Relaxed structures from a DFT study of an O vacancy near the interface of Al2O3 on In-terminated InP(001)

They can include metastable forms and reference structures, such as a clean host or a free molecule. Learned potentials proposed many of the starting structures, and made any amorphous part.

A periodic cell (Al58H2In56O97P48, charge +2), relaxed in r2SCAN:
261
Lattice="11.8136 0 0 0 11.8136 0 0.3338 0.4991 31.6408" pbc="T T T"
O 7.871 10.625 0.045
In 0.529 0.187 0.182
In 2.891 3.152 0.265
In 9.135 3.241 0.377
In 6.187 0.017 0.555
In 9.16 9.171 0.824
In 3.125 9.143 0.96
P 4.601 4.679 1.514
P 10.577 4.865 1.639
P 7.565 1.781 1.736
P 7.466 7.484 1.667
P 1.56 7.474 1.841
P 1.603 1.729 1.906
P 10.723 10.761 1.895
P 4.674 10.639 2.124
In 6.008 3.248 3.168
In 0.106 3.282 3.228
In 3.204 6.042 3.223
In 8.986 6.131 3.218
In 9.067 0.295 3.269
In 3.056 0.328 3.44
In 6.145 8.958 3.353
In 0.135 9.111 3.351
P 10.47 1.808 4.746
P 1.655 4.662 4.713
P 7.506 4.661 4.691
P 10.449 7.595 4.729
P 7.595 10.566 4.707
P 4.627 1.789 4.761
P 4.554 7.574 4.752
P 1.639 10.549 4.813
In 6.074 0.219 6.193
In 0.112 0.263 6.211
In 3.091 3.198 6.246
In 8.956 3.209 6.234
In 0.152 6.135 6.199
In 6.052 6.115 6.227
In 9.015 9.095 6.237
In 3.107 9.071 6.269
P 1.599 1.717 7.688
P 7.503 1.708 7.696
P 4.556 4.673 7.705
P 10.459 4.68 7.675
P 1.591 7.614 7.7
P 7.503 7.628 7.681
P 4.576 10.584 7.685
P 10.462 10.591 7.69
In 3.062 0.225 9.167
In 8.971 0.229 9.181
In 0.097 3.182 9.165
In 6.013 3.179 9.178
In 3.06 6.131 9.177
In 8.979 6.151 9.161
In 0.1 9.095 9.169
In 6.017 9.088 9.177
P 4.516 1.718 10.639
P 10.441 1.705 10.649
P 1.549 4.684 10.636
P 7.488 4.682 10.627
P 4.534 7.601 10.643
P 10.44 7.618 10.65
P 1.55 10.584 10.636
P 7.482 10.568 10.644
In 6.011 0.254 12.106
In 3.009 3.192 12.092
In 8.957 3.203 12.096
In 6.011 6.134 12.139
In 2.992 9.052 12.068
In 8.934 9.07 12.118
In 11.882 0.216 12.16
In 11.886 6.131 12.154
P 4.476 10.545 13.472
P 1.511 1.772 13.592
P 7.475 1.761 13.571
P 4.495 4.646 13.574
P 10.412 4.638 13.63
P 1.527 7.635 13.627
P 7.503 7.585 13.637
P 10.353 10.554 13.618
In 3.029 12.044 14.91
In 2.996 6.092 15.037
In 5.984 9.161 14.96
In 8.909 0.284 15.078
In 5.939 3.162 15.064
In 11.761 9.025 15.108
In 11.832 3.169 15.175
In 8.934 6.05 15.15
P 4.588 7.574 16.421
P 1.393 10.732 16.371
P 4.599 1.489 16.46
P 7.244 10.771 16.47
P 7.415 4.558 16.633
P 1.539 4.689 16.583
P 10.38 1.643 16.681
P 10.441 7.453 16.716
In 2.929 9.08 17.433
In 8.756 9.105 17.536
In 2.982 2.923 17.675
In 6.27 6.401 17.938
In 0.294 0.408 18.191
In 8.788 2.969 18.181
In 0.34 6.152 18.379
O 1.446 7.9 18.354
In 5.95 0.356 18.451
O 7.233 8.082 18.601
O 1.46 2.003 18.829
O 7.661 1.417 19.17
O 4.334 3.252 19.228
O 2.579 10.132 19.288
H 9.512 4.012 19.36
O 8.525 10.235 19.359
O 3.404 5.97 19.606
Al 1.21 8.989 19.695
O 4.215 0.65 19.778
O 5.53 10.208 19.815
O 0.579 4.59 19.856
Al 7.049 9.285 19.897
Al 4.555 4.762 20.023
O 6.055 5.726 19.95
O 11.32 9.332 19.954
O 11.435 11.775 20.118
Al 1.012 2.926 20.248
Al 9.998 10.638 20.312
Al 3.874 10.811 20.308
O 11.554 6.929 20.594
Al 4.199 2.192 20.785
Al 7.83 1.408 20.966
O 11.292 2.468 21.018
Al 2.987 6.796 21.027
O 2.146 8.298 21.058
O 6.09 2.148 21.184
O 9.401 0.444 21.347
O 2.451 2.972 21.296
Al 0.317 5.495 21.338
O 7.103 8.194 21.361
Al 6.181 6.671 21.451
Al 10.85 8.317 21.469
O 9.473 9.508 21.598
O 4.63 4.043 21.679
Al 11.237 0.79 21.774
O 8.378 3.034 21.754
O 1.989 5.669 22.012
O 4.507 7.061 22.019
O 3.069 10.612 21.976
Al 10.116 3.258 22.119
O 7.175 11.924 22.13
Al 6.534 3.613 22.213
O 4.092 1.138 22.353
O 10.822 4.873 22.386
O 6.814 5.41 22.546
O 1.087 0.902 22.578
Al 2.911 4.184 22.635
O 12.041 9.06 22.632
Al 2.031 9.231 22.567
O 9.771 7.37 22.712
Al 8.363 8.528 22.665
Al 5.787 1.023 22.757
Al 8.796 11.501 23.014
Al 2.687 12.081 23.032
O 10.685 11.474 23.231
O 10.792 2.324 23.469
O 6.345 2.56 23.655
Al 10.211 5.972 23.666
Al 3.938 6.862 23.714
O 2.669 8.081 23.804
O 8.382 9.93 23.819
Al 0.861 2.066 23.95
O 1.498 3.751 23.876
O 3.878 5.101 23.887
Al 11.692 10.251 23.895
O 7.4 7.667 24.056
Al 7.251 5.928 24.197
O 1.685 10.398 24.153
O 8.615 1.007 24.277
O 8.854 5.164 24.483
O 5.851 12.049 24.466
O 2.668 1.22 24.582
O 11.726 6.323 24.606
Al 7.057 1.538 24.901
Al 10.123 1.663 25.087
Al 1.04 4.984 25.154
O 4.783 7.008 25.233
Al 2.369 9.129 25.242
Al 8.081 8.934 25.265
O 11.913 1.421 25.405
O 6.512 4.883 25.398
O 11.115 9.547 25.399
Al 4.497 5.124 25.634
Al 5.202 10.895 25.634
O 9.404 7.639 25.742
O 3.96 9.607 25.724
Al 11.392 7.756 25.807
Al 8.176 4.096 25.919
Al 3.57 1.566 26.05
O 9.854 3.26 26.002
O 2.524 5.348 26.043
O 6.39 9.587 25.951
O 4.075 3.29 26.251
O 7.469 2.413 26.37
O 1.375 8.269 26.467
Al 5.075 8.256 26.472
O 9.731 0.543 26.577
O 0.584 3.942 26.595
O 8.697 9.889 26.661
O 4.571 12.102 26.725
Al 10.348 10.607 26.763
Al 0.628 1.155 27.027
Al 2.357 3.887 27.077
O 11.148 6.489 27.061
Al 9.328 6.692 27.188
O 2.265 1.808 27.308
O 12.091 11.307 27.296
O 8.492 5.172 27.414
O 4.746 5.404 27.394
O 6.492 7.59 27.433
Al 10.822 3.532 27.504
Al 8.437 1.306 27.623
Al 7.218 10.048 27.644
O 7.079 11.894 27.725
O 3.828 8.038 28.001
Al 4.857 3.742 28.082
O 11.498 2.049 28.234
Al 2.042 8.132 28.173
Al 5.976 6.175 28.33
O 10.706 9.588 28.304
O 5.568 10.045 28.432
O 9.086 2.904 28.532
Al 5.327 12.086 28.541
O 4.915 2.074 28.584
O 3.085 3.795 28.683
Al 11.376 6.326 28.765
O 6.381 4.471 28.877
O 9.661 7.08 28.911
Al 12.041 10.56 28.884
Al 8.118 4.287 29.014
O 11.365 4.577 29.028
O 1.763 9.712 29.004
Al 3.116 1.948 29.106
O 9.09 0.543 29.241
O 1.014 7.116 29.319
Al 5.002 8.6 29.287
O 8.098 9.667 29.265
O 3.572 12 29.275
Al 9.636 8.774 29.445
Al 10.58 1.356 29.606
O 5.797 7.078 29.89
Al 2.949 10.582 30.001
Al 7.895 11.302 29.973
O 11.64 11.791 30.067
O 1.692 2.156 30.215
Al 0.546 3.533 30.197
O 6.297 12.058 30.157
O 4.044 9.303 30.573
O 8.275 4.908 30.685
O 10.926 2.587 30.887
H 4.294 2.694 30.89
O 10.476 8.687 30.952
O 1.453 4.717 31.166
O 2.225 10.969 31.536
In 6.751 6.256 31.615
In 0.758 6.67 31.63

A periodic cell (Al58H2In56O97P48, charge +2), relaxed in r2SCAN:
261
Lattice="11.8136 0 0 0 11.8136 0 0.3338 0.4991 31.6408" pbc="T T T"
In 6.425 5.735 0.044
O 7.832 10.625 0.041
In 0.325 6.079 0.106
In 0.391 0.169 0.16
In 2.853 3.115 0.307
In 9.046 3.144 0.329
In 6.12 0.008 0.469
In 9.068 9.175 0.925
In 2.939 9.177 1.094
P 4.548 4.678 1.545
P 7.478 1.737 1.736
P 10.467 4.767 1.663
P 7.409 7.465 1.752
P 1.539 1.67 1.902
P 1.463 7.424 1.937
P 10.656 10.765 1.946
P 4.616 10.66 2.101
In 0.054 3.238 3.228
In 5.949 3.235 3.176
In 8.991 0.294 3.3
In 3.157 6.035 3.266
In 8.94 6.089 3.258
In 6.063 8.971 3.368
In 0.068 9.095 3.397
In 3.011 0.322 3.456
P 1.602 4.627 4.724
P 7.453 4.627 4.719
P 7.533 10.554 4.73
P 4.578 1.78 4.782
P 10.422 1.789 4.77
P 4.509 7.569 4.785
P 10.392 7.569 4.765
P 1.6 10.535 4.831
In 0.074 0.249 6.22
In 6.029 0.216 6.21
In 0.121 6.115 6.208
In 6.018 6.106 6.238
In 3.046 3.188 6.261
In 8.921 3.197 6.254
In 3.065 9.064 6.291
In 8.962 9.082 6.251
P 1.564 1.701 7.702
P 7.471 1.694 7.714
P 4.523 4.662 7.714
P 10.43 4.667 7.692
P 1.558 7.596 7.714
P 7.468 7.613 7.701
P 4.542 10.573 7.704
P 10.428 10.574 7.696
In 3.037 0.222 9.175
In 8.951 0.22 9.184
In 5.989 3.178 9.181
In 11.889 3.175 9.172
In 3.041 6.125 9.182
In 8.959 6.147 9.168
In 5.992 9.084 9.185
In 11.889 9.087 9.17
P 4.501 1.713 10.643
P 1.535 4.674 10.64
P 7.471 4.676 10.632
P 1.531 10.575 10.64
P 7.469 10.557 10.65
P 10.426 1.695 10.655
P 4.519 7.591 10.651
P 10.425 7.611 10.656
In 6.007 0.256 12.098
In 3.006 3.194 12.089
In 8.951 3.203 12.089
In 6.009 6.135 12.141
In 11.884 6.131 12.146
In 2.984 9.051 12.062
In 8.93 9.069 12.117
In 11.876 0.214 12.159
P 4.479 10.54 13.461
P 1.516 1.768 13.588
P 7.476 1.758 13.564
P 4.495 4.646 13.574
P 10.415 4.637 13.62
P 1.527 7.634 13.622
P 7.508 7.583 13.641
P 10.355 10.548 13.62
In 5.993 9.169 14.947
In 3.041 12.041 14.894
In 5.949 3.165 15.05
In 3.006 6.104 15.026
In 8.918 0.289 15.063
In 8.958 6.057 15.14
In 11.775 9.026 15.102
In 11.845 3.178 15.154
P 4.618 1.482 16.441
P 4.602 7.585 16.411
P 1.419 10.725 16.364
P 7.262 10.773 16.463
P 7.437 4.56 16.611
P 1.548 4.701 16.57
P 10.406 1.643 16.652
P 10.469 7.454 16.72
In 2.962 9.096 17.443
In 8.789 9.118 17.519
In 3.002 2.932 17.628
In 6.318 6.428 17.888
In 8.838 2.991 18.142
In 0.327 0.422 18.151
In 5.996 0.376 18.428
In 0.388 6.17 18.38
O 1.492 7.919 18.385
O 7.262 8.103 18.592
O 1.492 2.012 18.8
O 7.741 1.41 19.124
O 4.379 3.287 19.156
H 9.587 4.039 19.3
O 2.625 10.157 19.303
O 8.575 10.242 19.352
O 3.42 6.006 19.566
Al 1.259 9.016 19.72
O 4.266 0.672 19.773
O 5.569 10.227 19.828
O 0.642 4.598 19.861
Al 4.586 4.803 19.947
O 6.094 5.756 19.904
Al 7.088 9.31 19.882
O 11.362 9.334 19.965
O 11.506 11.768 20.085
Al 1.064 2.927 20.227
Al 10.053 10.642 20.296
Al 3.919 10.837 20.319
O 11.633 6.945 20.609
Al 4.288 2.238 20.725
Al 7.917 1.425 20.918
O 11.361 2.459 21.028
Al 3.028 6.834 20.994
O 6.18 2.181 21.098
O 2.205 8.346 21.09
O 2.524 2.966 21.249
O 9.48 0.449 21.319
Al 0.389 5.504 21.338
Al 6.224 6.706 21.402
O 7.145 8.23 21.354
Al 10.903 8.328 21.476
O 4.701 4.063 21.584
O 9.525 9.536 21.604
Al 11.328 0.762 21.738
O 8.472 3.064 21.683
O 2.072 5.69 22.016
O 4.549 7.047 21.975
O 3.101 10.668 22.018
Al 10.2 3.259 22.129
Al 6.625 3.684 22.069
O 7.25 11.974 22.116
O 4.195 1.217 22.339
O 10.883 4.892 22.371
O 6.893 5.462 22.492
O 1.143 0.925 22.561
Al 2.979 4.156 22.581
Al 8.411 8.565 22.649
Al 2.074 9.266 22.62
Al 5.885 1.109 22.73
O 9.805 7.384 22.698
O 0.267 9.053 22.654
Al 2.776 0.384 22.975
Al 8.884 11.537 22.989
O 10.768 11.474 23.216
O 10.886 2.411 23.527
O 6.423 2.708 23.53
Al 10.245 5.978 23.639
Al 3.966 6.769 23.653
O 1.555 3.777 23.809
O 4.006 5.003 23.821
O 2.782 8.068 23.804
O 8.436 9.975 23.829
Al 0.917 2.076 23.973
Al 11.68 10.203 23.958
O 7.508 7.689 24.052
O 8.749 1.133 24.153
Al 7.309 5.946 24.16
O 1.668 10.272 24.277
O 6.067 0.45 24.499
O 2.658 1.265 24.538
O 8.906 5.166 24.478
O 11.688 6.341 24.645
Al 7.239 1.763 24.731
Al 1.105 5.055 25.027
O 5.05 6.941 25.01
Al 10.189 1.698 25.122
Al 8.177 8.924 25.244
Al 2.265 8.929 25.277
O 11.955 1.427 25.441
O 6.604 4.854 25.355
O 10.96 9.5 25.411
Al 4.773 5.006 25.473
O 2.538 5.686 25.818
O 6.261 9.622 25.828
O 9.354 7.58 25.888
Al 11.3 7.7 25.942
Al 8.292 4.129 25.963
Al 5.889 11.367 25.967
Al 3.478 1.526 26.079
O 9.98 3.329 26.096
O 3.987 3.305 26.17
Al 5.199 8.23 26.183
O 7.562 2.482 26.261
O 3.581 8.937 26.426
O 9.63 0.514 26.494
O 0.86 4.018 26.525
O 1.198 8.202 26.52
O 8.542 9.817 26.742
O 4.435 11.975 26.666
Al 10.221 10.576 26.816
Al 2.598 4.356 26.988
Al 0.608 1.048 27.063
O 4.645 5.369 27.236
O 11.08 6.355 27.172
Al 9.276 6.592 27.314
O 11.956 11.222 27.291
O 2.248 1.542 27.379
Al 11.169 3.638 27.385
O 6.385 7.687 27.444
O 6.874 11.894 27.41
O 8.404 5.099 27.492
Al 8.311 1.272 27.585
Al 2.495 8.37 27.835
Al 7.075 9.532 27.755
O 11.391 2.035 28.142
Al 4.82 3.743 28.117
O 10.644 9.468 28.314
O 4.861 2.05 28.489
Al 5.488 6.389 28.451
O 5.501 9.991 28.529
O 3.051 3.816 28.608
O 3.882 7.573 28.616
Al 5.252 12.051 28.557
O 8.503 2.681 28.732
Al 11.283 6.271 28.917
O 1.872 9.699 28.902
Al 12.032 10.411 28.854
Al 3.023 1.92 29.025
O 11.388 4.485 29.007
O 6.11 4.672 28.981
O 9.564 7.004 29.018
O 9.105 12.11 29.049
Al 7.837 4.243 29.056
O 8.018 9.524 29.32
O 3.591 12.012 29.386
Al 10.518 1.251 29.505
Al 9.605 8.698 29.525
Al 4.972 8.65 29.585
O 0.686 7.087 29.764
O 5.947 7.224 30.023
Al 7.924 11.196 29.967
O 11.631 11.723 29.98
O 6.374 12.056 30.029
Al 2.894 10.609 30.076
O 1.639 2.113 30.166
Al 0.5 3.468 30.235
O 8.155 4.85 30.716
O 10.847 2.472 30.828
O 4.039 9.451 30.772
H 4.26 2.731 30.87
O 10.367 8.763 31.042
O 1.384 4.596 31.269
O 2.045 10.916 31.554

A periodic cell (Al58H2In56O97P48, charge +2), relaxed in r2SCAN:
261
Lattice="11.8136 0 0 0 11.8136 0 0.3338 0.4991 31.6408" pbc="T T T"
In 6.396 5.521 0.041
In 0.27 0.004 0.129
O 7.314 10.613 0.139
In 5.705 0.224 0.249
In 2.745 2.871 0.296
In 8.975 3.002 0.263
In 0.04 5.882 0.35
In 8.643 9.216 0.846
In 2.914 9.152 0.983
P 4.432 4.523 1.454
P 7.365 1.645 1.655
P 7.289 7.31 1.739
P 10.25 4.583 1.788
P 1.406 7.402 1.836
P 10.485 10.572 1.808
P 1.351 1.52 1.889
P 4.525 10.64 2.057
In 5.875 3.128 3.13
In 8.866 0.199 3.198
In 3.053 5.942 3.179
In 11.749 3.098 3.287
In 8.795 6.025 3.339
In 5.927 8.922 3.314
In 11.775 9.001 3.336
In 2.899 0.199 3.438
P 4.469 1.697 4.735
P 1.513 4.55 4.678
P 7.308 4.534 4.734
P 4.398 7.476 4.721
P 7.441 10.467 4.678
P 10.281 1.641 4.756
P 10.312 7.5 4.753
P 1.453 10.448 4.805
In 5.935 0.142 6.169
In 11.781 0.161 6.232
In 2.97 3.122 6.233
In 8.815 3.105 6.241
In 5.899 6.048 6.235
In 11.855 6.037 6.194
In 2.958 8.982 6.245
In 8.872 9.026 6.233
P 1.478 1.639 7.671
P 7.368 1.612 7.699
P 4.423 4.597 7.709
P 10.341 4.587 7.659
P 1.473 7.524 7.697
P 7.378 7.552 7.675
P 4.447 10.496 7.656
P 10.329 10.498 7.706
In 2.967 0.166 9.149
In 8.885 6.09 9.146
In 8.866 0.167 9.19
In 5.913 3.122 9.175
In 11.817 3.12 9.161
In 2.961 6.074 9.187
In 5.913 9.036 9.168
In 11.817 9.024 9.171
P 10.355 1.647 10.645
P 4.426 1.657 10.631
P 1.456 4.625 10.635
P 7.403 4.625 10.616
P 4.452 7.545 10.641
P 10.351 7.549 10.645
P 1.468 10.525 10.623
P 7.388 10.505 10.646
In 5.946 0.221 12.105
In 2.95 3.16 12.085
In 8.899 3.174 12.091
In 5.958 6.1 12.137
In 2.934 9.021 12.064
In 8.873 9.029 12.113
In 11.824 6.094 12.157
In 11.826 11.991 12.153
P 4.428 10.506 13.472
P 1.464 1.74 13.581
P 7.424 1.732 13.561
P 4.445 4.615 13.568
P 10.358 4.607 13.632
P 7.459 7.547 13.64
P 1.479 7.605 13.62
P 10.31 10.511 13.608
In 3.003 12.033 14.9
In 2.979 6.094 15.034
In 5.963 9.146 14.96
In 8.89 0.271 15.056
In 5.912 3.153 15.063
In 11.738 9.008 15.114
In 11.813 3.163 15.165
In 8.919 6.047 15.168
P 4.597 1.459 16.447
P 4.579 7.568 16.433
P 1.379 10.725 16.364
P 7.248 10.754 16.46
P 7.387 4.562 16.636
P 1.531 4.685 16.576
P 10.376 1.626 16.65
P 10.453 7.435 16.738
In 2.948 9.113 17.438
In 8.792 9.121 17.541
In 3.012 2.934 17.645
In 6.303 6.442 17.95
In 8.821 2.993 18.141
In 0.317 0.437 18.168
In 6.009 0.363 18.438
In 0.432 6.172 18.414
O 1.464 7.951 18.365
O 7.262 8.12 18.61
O 1.474 2.043 18.799
O 7.732 1.424 19.14
O 4.383 3.341 19.158
H 9.6 4.054 19.267
O 2.625 10.174 19.29
O 8.571 10.262 19.359
O 3.344 6.032 19.658
Al 1.26 9.02 19.728
O 4.274 0.711 19.762
O 5.576 10.267 19.808
O 0.661 4.641 19.908
Al 7.083 9.324 19.904
Al 4.548 4.851 19.984
O 6.034 5.84 19.971
O 11.366 9.374 19.975
O 11.489 11.816 20.1
Al 1.066 2.957 20.235
Al 10.048 10.684 20.308
Al 3.918 10.873 20.303
O 11.683 6.996 20.649
Al 4.315 2.268 20.73
Al 7.912 1.465 20.938
O 11.354 2.513 21.018
O 6.195 2.223 21.124
Al 3.037 6.858 21.116
O 2.217 8.376 21.096
O 2.529 2.982 21.247
O 9.472 0.497 21.335
Al 0.408 5.546 21.388
O 7.106 8.272 21.391
Al 6.144 6.753 21.519
Al 10.916 8.381 21.496
O 4.699 4.068 21.588
O 9.525 9.586 21.614
O 8.476 3.115 21.688
Al 11.312 0.829 21.76
O 3.116 10.71 21.982
Al 10.201 3.319 22.128
Al 6.638 3.729 22.099
O 2.072 5.711 22.142
O 4.486 6.982 22.137
O 7.252 12.021 22.149
O 4.211 1.242 22.341
O 10.893 4.944 22.411
O 6.882 5.492 22.548
O 1.155 0.959 22.55
Al 3.01 4.125 22.596
Al 2.102 9.316 22.607
O 9.812 7.439 22.682
Al 8.412 8.615 22.662
O 0.286 9.121 22.669
Al 5.895 1.156 22.774
Al 2.784 0.398 22.972
Al 8.883 11.596 23.013
O 10.769 11.541 23.234
O 10.885 2.402 23.483
O 6.448 2.759 23.57
Al 10.235 6.061 23.662
O 1.541 3.799 23.806
O 2.805 8.163 23.798
O 8.46 10.04 23.848
Al 0.938 2.114 23.944
O 4.068 4.835 23.868
Al 3.733 6.631 23.902
Al 11.714 10.289 23.956
O 7.536 7.75 24.053
O 8.736 1.166 24.212
Al 7.276 6.024 24.213
O 1.719 10.406 24.236
O 6.048 0.513 24.541
O 2.703 1.337 24.512
O 8.915 5.216 24.464
O 11.655 6.406 24.692
Al 7.226 1.819 24.81
Al 1.128 5.143 24.94
O 5.165 6.856 24.92
Al 10.216 1.73 25.107
Al 8.15 9.009 25.25
Al 2.329 9.058 25.25
O 11.991 1.528 25.431
Al 4.95 4.818 25.411
O 10.945 9.61 25.398
O 6.734 4.884 25.463
O 2.562 5.992 25.479
O 6.295 9.626 25.682
O 9.396 7.613 25.813
Al 8.439 4.171 25.933
Al 11.343 7.837 25.933
Al 3.601 1.583 26.003
O 10.126 3.381 26.041
Al 5.303 8.209 26.038
Al 5.939 11.338 25.975
O 4.521 3.163 26.133
O 7.711 2.545 26.306
O 1.217 8.387 26.417
O 3.677 8.883 26.358
O 9.697 0.527 26.535
O 0.943 4.403 26.561
O 4.47 11.988 26.698
Al 10.28 10.598 26.836
O 8.581 9.789 26.865
Al 0.686 1.113 27.017
O 4.456 5.5 27.126
Al 2.538 5.227 27.227
O 12.053 11.285 27.205
O 2.324 1.617 27.28
Al 11.314 3.707 27.328
Al 9.337 6.654 27.273
O 6.507 7.55 27.262
O 6.823 12.089 27.34
O 11.087 6.714 27.388
O 8.677 5.062 27.509
Al 8.337 1.214 27.593
Al 2.601 8.234 27.789
Al 4.774 3.783 27.876
Al 7.64 8.771 27.98
O 11.514 2.114 28.141
Al 5.535 6.393 28.338
O 1.908 6.585 28.272
O 10.872 9.461 28.305
O 3.038 3.929 28.416
Al 5.302 0.556 28.454
O 4.252 7.828 28.544
O 6.212 4.653 28.606
O 8.817 7.613 28.642
O 4.833 2.238 28.652
Al 0.399 10.504 28.743
O 8.747 2.605 28.77
Al 12.06 6.288 28.767
Al 3.021 2.036 28.889
Al 7.921 4.176 28.931
O 11.607 4.568 28.936
O 1.976 9.641 28.858
O 9.022 11.983 29.068
O 6.721 9.608 29.198
O 3.62 12.053 29.252
Al 10.389 1.319 29.389
Al 10.122 8.439 29.52
Al 5.318 8.612 29.739
O 11.678 11.82 29.847
O 6.343 12.105 29.878
O 6.026 7.008 30.017
Al 3.021 10.614 29.957
Al 7.812 10.972 30.013
O 11.378 7.259 30.119
O 1.872 2.299 30.236
Al 0.514 3.469 30.179
O 9.183 9.551 30.434
O 8.124 4.733 30.63
O 4.239 9.553 30.697
O 10.874 2.476 30.764
O 1.306 4.673 31.227
O 2.055 10.873 31.393
H 4.552 2.111 31.569
